Calculated properties

HfO2 (Pca21), N on O's site next to Sr on Hf's site, in its lowest form at each charge by HSE (remark: the supercell may bias an open shell's anisotropy; not checked against measurements) => slope of the formation energy with tensile biaxial strain in the (001) plane (charge 0) -239 meV/%, slope of the formation energy with tensile strain under uniaxial stress along [100] (charge 0) -96 meV/%
Cr at the coincidence interface of Cu(111) with Ti-terminated TiN(111), one solute atom per 0.66 nm², matched at 4:3 surface cells, rotated by 30°, TiN strained by -2.4% and -2.4% by GGA-PBEsol (remark: the same calculation in r2SCAN missed its lab check; an idealized interface, with no sites tried inside the TiN; the conductor would break within itself first) => Rice-Wang change in the work of separation per solute atom (negative if embrittling) (solute on the TiN fracture surface) 0.48 eV
the second transition state in the aqueous cleavage of the Ge-Si bond of Ge(SiH3)(OH)2-SiH3 (a cluster model of SiGe) by HF, 2 further explicit waters, etchant at 1 mol/L, direct path with no adduct; at this point: 2 H transfers by ωB97M-V/SMD//B3LYP-D4 => intrinsic atomic orbital charge on the central Ge 1.37 e, intrinsic atomic orbital charge on the leaving Si -0.16 e
the reaction Si3H8* → SiH3SiHSiH3* + H* on Co/Si-terminated CoSi(100) precovered with 3.4 CH2CHCH2 per nm², 1.17 nm² cell by harmonic transition-state theory on optB88-vdW//rev-vdW-DF2 (remark: the same calculation in rev-vdW-DF2 missed its lab check on clean surfaces' barriers; the layer rearranges into a higher form than its reference, and a lower one may exist; it may split as it lands) => log10 of the forward rate constant in s⁻¹ (200 °C) 7.1, log10 of the forward rate constant in s⁻¹ (300 °C) 7.9, log10 of the forward rate constant in s⁻¹ (400 °C) 8.5
hydroxylated wurtzite ZnO(0001) (5.6 bridging OH/nm²), surface O atom (bonded to Zn, and to C of the adsorbate; accepting an H bond from O; 0.6 Å above the adsorbate-free surface's top heavy atom) beside intact adsorbed CO, adsorbate coverage of 0.92 per nm² by r2SCAN ΔSCF on r2SCAN+rVV10 geometries (remark: the slab has an unscreened polarization field; a bond of the surface opens) => final-state (screening) part of the O 1s shift (relative to the substrate's own line) 0.64 eV
aqueous HF + Ga(NH2)2(NH3)(NHGa(NH2)2(NH3)) reaction that gives GaF(NH2)2(NH3) + Ga(NH2)3(NH3), 1 M undissociated species in pure water, implicit solvent only by r2SCAN-D4/SMD//B3LYP-D4 (remark: checked against only a few measurements; the continuum hydrates HF too weakly) => Gibbs energy of reaction at 25 °C -74.8 kJ/mol
N on O's site near the interface of amorphous Al2O3 on amorphous In3GaZn2O8, 2.4 Å into the amorphous In3GaZn2O8 from interface 1, at a site bonded to 2 Ga + 1 Zn by TASK (remark: one site in one model; a metastable level in HSE06; the glass itself may hold the carrier; includes a wider rearrangement of the stack; not converged with the cell's size; the same calculation in HSE06 missed its lab check) => transition level above valence band of amorphous In3GaZn2O8 (+4/+3) 0.55 eV, transition level above valence band of amorphous In3GaZn2O8 (+3/+2) 1.25 eV, transition level above valence band of amorphous In3GaZn2O8 (+2/+1) 1.56 eV, transition level above valence band of amorphous In3GaZn2O8 (+1/0) 0.29 eV
Ge4Se3S (P-1), Na on Ge's site, an ordered alloy, on the 2i site with 1 S + 2 Se neighbours at a mean 2.53 Å, with the pure elements as reservoirs by rev-vdW-DF2 with HSE06 band edges (remark: not checked against measurements) => formation energy with Fermi level in mid gap -1.28 eV, most stable charge with Fermi level in mid gap -1 e
a-Si:H (10% H, H12Si108 cell), reaction Si-Si + H2S → Si-SH + H-Si of one molecule with one Si-Si bond, at one 2.45 Å bond picked for a low product, with the attacked Si bonded to 1 H and 3 Si, and the leaving Si to 4 Si at angles of 109°, 119° and 122° to the bond by r2SCAN on r2SCAN+rVV10 geometries (remark: the same calculation in r2SCAN+rVV10 missed its lab check on reaction energies; a learned potential made the glass; some cells of the glass have a lower form; includes a settling of the glass itself) => reaction energy (from the free gas and the empty glass, negative if favourable) -1.64 eV
HfO2 (polar orthorhombic, No. 29) doped with Y and Mo on 12.5% and 6.25% of the cation sites respectively, 0 GPa, one Hf26Y4Mo2O64 quasirandom supercell, lowest of the unconstrained ferroelectric switching paths found, 32 formula units by r²SCAN (remark: not checked against measurements; the saddle is unconfirmed; its saddle is one of uniform reversal) => switching barrier 24.6 meV per formula unit
single Mg adatom at a close-packed step of Nb(110) by RPBE (remark: the slab's magnetism may be an artefact) => energy at the step's foot relative to the terrace -0.514 eV
Pd(111) surface carrying 3.8 adsorbed chlorine atoms per nm², with no termination before adsorption, removal of one surface atom as PdCl2(g), lateral cell area of 0.79 nm² by r2SCAN+rVV10 (remark: not checked against measurements; an upper bound; its electronic state is in doubt; r2SCAN+rVV10's magnetism here may be an artefact) => removal energy (at the easiest site found, with any ligands taken from the surface) 6.04 eV